Ag4Mg5Sr2 [Immm] was studied in r2SCAN meta-GGA, where its worst-axis ρ_0λ equals 20.8 ×10⁻¹⁶ Ω m².